Computed values

| formula | symmetry | theory | ΔH_f [eV atom⁻¹] |
|---|---|---|---|
| Ti3Pd3Si2Ge | P-6, hexagonal | DFT (PBEsol) | -0.85 |